CuAuSb in P4/nmm, No. 129 by DFT-r2SCAN → interband contribution to ε2 at 0.5 eV 45, interband contribution to ε2 at 0.75 eV 30, interband contribution to ε2 at 1 eV 16, interband contribution to ε2 at 1.25 eV 24, interband contribution to ε2 at 1.5 eV 30, interband contribution to ε2 at 2 eV 27
RuCuAl₂ in Cmme, No. 67 by DFT-r2SCAN → interband contribution to ε2 at 3 eV 14, interband contribution to ε2 at 5 eV 13